Computed values

When a Cu2GeTeS2(010) slab in Imm2, #44 is calculated with DFT (r2SCAN), the γ_surf is 0.40 J/m2.